Simulation summary

PBE0-D3(BJ)//ωB97X-D3(BJ) gives the gas-phase dissociative ionization e⁻ + Ti(SiH3)(OMe)3 → Ti(OMe)3⁺ + SiH3 + 2 e⁻ (remark: not checked against measurements) a thermochemical threshold energy at 0 K of 8.63 eV.